With r²SCAN+rVV10, we obtain for cluster of 2 Zn atoms on W(110) (unreacted with the surface) (remark: this method missed its lab check) an energy of the heaped or upright form less the flat-lying form of 1.45 eV.

Calculations on a Cu-on-Al antisite (Cu_Al) in Al1 Cu1 (C2/m) (site of multiplicity 4 and symmetry m, lowest such form found, cell with β = 125°) with RPBE + dilute-defect thermodynamics (remark: not checked against measurements) yield an apparent activation energy of defect formation at 300 °C in the perfectly stoichiometric compound of 0.62 eV, an effective defect formation energy E_f,eff from the local Arrhenius slope of concentration at 300 °C, off-stoichiometric with 0.2 at.% excess Al of 1.13 eV and an effective defect formation energy E_f,eff from the local Arrhenius slope of concentration at 300 °C, off-stoichiometric with 0.2 at.% excess Cu of 0.28 eV.

With HSE06 ΔSCF on r²SCAN+rVV10 geometries, we obtain for a C atom (bonded to 3 H and Al) of intact adsorbed AlMeCl2 on β-Si3N4(0001) surface with 6.0 NH2 and 6.0 NH groups per nm² (coverage 0.67 per nm²) (remark: not checked against measurements) a core-level C 1s binding-energy shift (relative to C bonded to 3 H and Al in gaseous AlMeCl2) of -2.97 eV.

With r²SCAN + Landauer transport, we obtain for P at the Σ9 (221)[1-10] symmetric tilt grain boundary in fcc Ir (interstitial, 1.13 solute atoms per nm²) (remark: this method missed its lab check on pure metals' clean boundaries; may not be converged) a solute-induced increase in specific grain boundary resistance of 0.029 fΩ m², a resistance-area product of 0.664 fΩ m², a 1 − T̄ (T̄ = mean electron transmission probability) of 56.5 % and a Landauer conductance per unit area of 0.8516 ×10¹⁵ S/m².

With HSE06//r²SCAN+rVV10, we obtain for initially bare bixbyite In2O3(111), after replacing 1.7 O per nm² by S (1.78 nm² cell) a valence band maximum of the slab's upper half relative to vacuum of -6.93 eV and a conduction band edge of the slab's upper half on the absolute (vacuum) scale of -5.03 eV.

With r²SCAN, we obtain for an O atom (bonded to 3 In and 1 Zn; 2.86 Å from the defect) at interstitial H (charge -1; as H on metal; nearest metals Zn at 1.8 Å, In at 1.8 Å, Zn at 3.0 Å, Ga at 3.0 Å and In at 3.0 Å) in amorphous In-Ga-Zn oxide (In:Ga:Zn = 2:1:2) (remark: such values missed their lab check; a learned potential made the glass; usually not the lowest form at this charge; includes a lasting rearrangement of the glass) an electric quadrupole coupling constant C_Q of the O-17 nucleus of 1.10 MHz and a ηQ of 0.38.

Calculations on Be-substituted rocksalt MgO (3 Be_Mg per 16-f.u. cell) (lowest arrangement found, stress-free, space group Cm) with GGA-PBEsol (remark: not checked against measurements) yield a frequency of the lowest optical mode at Γ in the 32-atom cell without LO-TO splitting of 183 cm^-1 and a max. optical phonon freq. at Γ (32-atom cell, no NAC) of 899 cm^-1.

Calculations on the bound C–vacancy pair, with the vacancy on the Co site, in Co1 Si1 (P213) (C next to 2 Co and 4 Si) with r²SCAN yield a lowest of the three local vibrational mode energies of C (host atoms fixed) of 48 meV, a ħω_2 of C in the frozen host (ω1 ≤ ω2 ≤ ω3) of 69 meV and a ħω_max of the three C modes (fixed host) of 75 meV.